{"compound": "wurtzite beryllium monoxide", "space_group": "P6₃mc, #186", "system": "Pt substituting for Be (Pt_Be)", "method": "DD-RSH-CAM", "distance from the Pt atom to its nearest neighbour, O (charge +3) [Å]": 1.85, "displacement of the Pt atom from the lattice site (charge +3) [Å]": 0.28, "distance from the Pt atom to its nearest neighbour, O (charge +2) [Å]": 1.91, "displacement of the Pt atom from the lattice site (charge +2) [Å]": 0.50, "distance from the Pt atom to its nearest neighbour, O (charge +1) [Å]": 1.96, "displacement of the Pt atom from the lattice site (charge +1) [Å]": 0.29}
{"compound": "orthorhombic strontium bismuth tantalum oxide", "space_group": "Cmc2₁, #36", "system": "Pt substituting for Sr (Pt_Sr)", "method": "HSE06", "distance from the Pt atom to its nearest neighbour, O (charge +2) [Å]": 1.95, "displacement of the Pt atom from the lattice site (charge +2) [Å]": 0.82, "distance from the Pt atom to its nearest neighbour, O (charge 0) [Å]": 2.00, "displacement of the Pt atom from the lattice site (charge 0) [Å]": 1.79, "distance from the Pt atom to its nearest neighbour, O (charge -2) [Å]": 1.99, "displacement of the Pt atom from the lattice site (charge -2) [Å]": 1.84}